Within HSE06 hybrid DFT, Au substituting for Cu in Nb3Mo3CuAl (space group R3) (1 in 4) is found to have a substitution energy of -0.72 eV. An Y substitutional on Mg in ilmenite-type MgTiO3 (site fraction 1/8) was studied in r2SCAN+rVV10, where its substitution energy equals -0.71 eV. Within rVV10, a Zn substitutional on Si in tetragonal NbSiSe (space group P4/nmm) (site fraction 1/8) is found to have a substitution energy of 0.62 eV. A Zn substitutional on B (next to 3 N) in orthorhombic B5N4As (space group Imm2) (site fraction 1/25) was studied in PET-OMat-S (machine-learned potential), where its substitution energy equals 2.90 eV. Within rev-vdW-DF2, a Zr substitutional on Ta (next to 3 Ge, 5 Si, 2 Ta and 2 Ti) in monoclinic Ta2Ti6Si5Ge3 (space group Pm) (site fraction 1/4) (remark: doubtful: it includes the strain energy of another functional's geometry) is found to have a substitution energy of -0.76 eV. An In substitutional on Sn (site 2 of 2) in tetragonal MgSn3 (space group I4/mmm) (site fraction 1/24) was studied in AM05 (remark: doubtful: it includes the strain energy of another functional's geometry), where its substitution energy equals -0.06 eV. A Li substitutional on Ti in tetragonal SrTiO3 (site fraction 1/8) was studied in DFT (PBEsol) (remark: doubtful), where its substitution energy equals 9.84 eV. A Cd substitutional on Sn in tetragonal Pd5SnGe (space group P4/mmm) (site fraction 1/4) was studied in r2SCAN meta-GGA, where its substitution energy equals 0.58 eV. Al substituting for Si (site 5 of 5) in Sn5Ge2Si5 (space group P3m1) (1 in 15) was studied in HSE06 hybrid DFT, where its substitution energy equals -0.30 eV. Li substituting for Na in NaO3Cl (space group P213) (1 in 8) was studied in SevenNet-0 (machine-learned potential), where its substitution energy equals 0.14 eV. Within r2SCAN+SOC, Ag substituting for Cd in chalcopyrite CdSnP2 (space group I-42d) (1 in 8) is found to have a substitution energy of 1.35 eV. Within HSE06 hybrid DFT, a Ti substitutional on Sc (site 1 of 2) in monoclinic Sc3SiS2 (space group C2/m) (site fraction 1/15) is found to have a substitution energy of 1.52 eV. Within mBEEF, an In substitutional on Pd in orthorhombic Pd2B (space group Pnnm) (site fraction 1/16) is found to have a substitution energy of 1.61 eV. A Na substitutional on Al (11-fold site) in trigonal Cu2Al3 (space group P-3m1) (site fraction 1/27) was studied in PET-MAD-S 1.6 (machine-learned potential), where its substitution energy equals 1.13 eV. A Te substitutional on S (site 1 of 2) in monoclinic ordered CdS0.6Se0.4 (space group Cm) (site fraction 1/9) was studied in DFT-LDA (remark: doubtful: it includes the strain energy of another functional's geometry), where its substitution energy equals 0.94 eV. Within PET-MAD-S 1.6 (machine-learned potential), an Al substitutional on Sn in tetragonal MgTl2SnTe4 (space group I-42m) (site fraction 1/4) is found to have a substitution energy of -0.72 eV.